First-principles data

AlY₂F₉ (P3̄m1) by DFT-r2SCAN => Y 4d orbital occupancy per atom 0.9, yttrium 4d band centre (filled states only, valence band top at zero) -1.82 eV, Al 3p orbital occupancy per atom 0.5, aluminum 3p band centre (filled states only, valence band top at zero) -2.89 eV, F 2p orbital occupancy per atom 5.6, fluorine 2p band centre (filled states only, valence band top at zero) -1.28 eV
ScHo₂Tl₃S₆ (C2/m) by r2SCAN+rVV10 => mh* (⊥ ab plane) 0.19 m_e, hole effective mass along a 0.65 m_e, mh* along b 0.66 m_e
C₆H₉N₃O₅S (Cc) by r2SCAN+rVV10 => C 2p orbital occupancy per atom 2.9, carbon 2p band centre (filled states only, valence band top at zero) -4.30 eV, H 1s orbital occupancy per atom 0.6, hydrogen 1s band centre (filled states only, valence band top at zero) -6.36 eV, O 2p orbital occupancy per atom 4.6, oxygen 2p band centre (filled states only, valence band top at zero) -3.01 eV
Ta2NbTe6 (C2/m) by r2SCAN+rVV10 => Fermi-level density of states g(EF) in the presence of SOC 0.35 per eV per atom